At the r2SCAN+rVV10 level, trigonal CoTmI (P-3m1, No. 164) (remark: 4f levels left out) shows an exfoliation energy of 15.0 meV/Å^2, an ionisation energy of a free-standing layer of 4.323 eV, a calculated band gap shift of the free-standing single layer relative to the bulk of 0.00 eV and a vacuum level difference across the freestanding monolayer of 0.00 eV.

At the optB86b-vdW level, beta-AuSe (C2/m, No. 12) shows an exfoliation energy of 27.7 meV/Å^2, an ionisation energy of a free-standing layer of 5.89 eV, an areal magnetization of an isolated monolayer of 0 μB per nm², a calculated monolayer Eg,dir − Eg of 0.43 eV and a calculated band gap shift of the free-standing single layer relative to the bulk of 1.168 eV.